Computed values

ωB97X-D3(BJ) gives gaseous BeBr2 (name: beryllium dibromide) a zero-point energy of 0.104 eV.
ωB97X-D3(BJ) predicts that gaseous Se(tBu)Cl (name: (tert-butyl)chloroselenium) has a zero-point energy of 3.373 eV.
ωB97X-D3(BJ) gives gaseous Hf(CH2tBu)Cl3⁻ (doublet, anion of: trichloro(neopentyl)hafnium) a zero-point energy of 4.116 eV.
ωB97X-D3(BJ) gives gaseous C2N2⁺ (doublet, cation of: cyanogen) a zero-point energy of 0.411 eV, a min. harmonic vib. freq. of 199 cm⁻¹ and a highest harmonic vibrational frequency of 2371 cm⁻¹.
ωB97X-D3(BJ) predicts that gaseous GaF(OH) (name: fluoro(hydroxo)gallium) has a zero-point energy of 0.405 eV.
ωB97X-D3(BJ) gives gaseous BCl3(thf)⁺ (doublet, cation of: trichloro(tetrahydrofuran)boron) a zero-point energy of 3.499 eV.
ωB97X-D3(BJ) predicts that gaseous NbFCl⁻ (triplet, anion of: chlorofluoroniobium) (remark: a ground state's spin is unsure) has a zero-point energy of 0.064 eV.
ωB97X-D3(BJ) predicts that gaseous Co(CO)2(NO) (name: dicarbonyl(nitrosyl)cobalt) has a zero-point energy of 0.624 eV, a min. harmonic vib. freq. of 61 cm⁻¹ and a highest harmonic vibrational frequency of 2201 cm⁻¹.
ωB97X-D3(BJ) gives gaseous AsH(OH)⁺ (singlet, cation of: hydrido(hydroxo)arsenic) a zero-point energy of 0.591 eV.
ωB97X-D3(BJ) gives gaseous ZnMePh⁺ (doublet, cation of: methyl(phenyl)zinc) a zero-point energy of 3.394 eV.
ωB97X-D3(BJ) predicts that gaseous SiMe2I⁻ (singlet, anion of: iododimethylsilicon) has a zero-point energy of 2.001 eV.
ωB97X-D3(BJ) predicts that gaseous SiCl2I (name: dichloroiodosilyl radical) has a zero-point energy of 0.122 eV.
ωB97X-D3(BJ) gives gaseous Ru(NH2) (name: amidoruthenium) a zero-point energy of 0.633 eV.
ωB97X-D3(BJ) gives gaseous SiHEt⁻ (doublet, anion of: ethylhydridosilicon) a zero-point energy of 1.921 eV.
ωB97X-D3(BJ) gives gaseous TaCl3(OiPr)⁺ (singlet, cation of: trichloro(isopropoxo)tantalum) a zero-point energy of 2.807 eV.
ωB97X-D3(BJ) gives gaseous RhMe2⁻ (singlet, anion of: dimethylrhodium) a zero-point energy of 1.861 eV.
ωB97X-D3(BJ) predicts that gaseous IrH(CO)3⁻ (doublet, anion of: tricarbonylhydridoiridium) has a zero-point energy of 0.847 eV, a min. harmonic vib. freq. of 47 cm⁻¹ and a highest harmonic vibrational frequency of 2091 cm⁻¹.
ωB97X-D3(BJ) predicts that gaseous SiF(OH)3 (name: fluorotrihydroxysilane) has a zero-point energy of 1.266 eV, a min. harmonic vib. freq. of 176 cm⁻¹ and a highest harmonic vibrational frequency of 3937 cm⁻¹.
ωB97X-D3(BJ) predicts that gaseous Ti(NH2)(NMe2)⁺ (doublet, cation of: amido(dimethylamido)titanium) has a zero-point energy of 2.912 eV.
ωB97X-D3(BJ) gives gaseous TiF4(NCMe) (name: (acetonitrile)tetrafluorotitanium) a zero-point energy of 1.553 eV.
ωB97X-D3(BJ) predicts that gaseous Hf(CH2SiMe3)Cl3⁻ (doublet, anion of: trichloro(trimethylsilylmethyl)hafnium) has a zero-point energy of 3.803 eV.
ωB97X-D3(BJ) gives gaseous SiFCl2⁻ (singlet, anion of: dichlorofluorosilyl radical) a zero-point energy of 0.135 eV.
ωB97X-D3(BJ) gives gaseous LaI2(OH) (name: hydroxodiiodolanthanum) a zero-point energy of 0.363 eV, a min. harmonic vib. freq. of 22 cm⁻¹ and a highest harmonic vibrational frequency of 3965 cm⁻¹.
ωB97X-D3(BJ) predicts that gaseous SnH3(OMe)⁻ (doublet, anion of: trihydrido(methoxo)tin) (remark: the ion is at best metastable) has a zero-point energy of 1.568 eV.
ωB97X-D3(BJ) predicts that gaseous GeH2(py)⁺ (doublet, cation of: dihydrido(pyridine)germanium) has a zero-point energy of 2.917 eV.
ωB97X-D3(BJ) predicts that gaseous IrO2I⁻ (doublet, anion of: iododioxoiridium) has a zero-point energy of 0.163 eV.
ωB97X-D3(BJ) predicts that gaseous ZnMe(hfac) (name: (hexafluoroacetylacetonato)(methyl)zinc) has a zero-point energy of 2.817 eV.
ωB97X-D3(BJ) gives gaseous Cu(NEt2)⁻ (doublet, anion of: (diethylamido)copper) a zero-point energy of 3.706 eV.
ωB97X-D3(BJ) gives gaseous TiCpF2⁻ (triplet, anion of: (cyclopentadienyl)difluorotitanium) (remark: a ground state's spin is unsure) a zero-point energy of 2.357 eV.
ωB97X-D3(BJ) gives gaseous HfCpF⁻ (doublet, anion of: (cyclopentadienyl)fluorohafnium) a zero-point energy of 2.287 eV.
ωB97X-D3(BJ) gives gaseous Mo(O2CH)3 (name: tris(formato)molybdenum) a zero-point energy of 1.992 eV.
ωB97X-D3(BJ) predicts that gaseous SiCpH2⁺ (singlet, cation of: (cyclopentadienyl)dihydridosilicon) has a zero-point energy of 2.770 eV.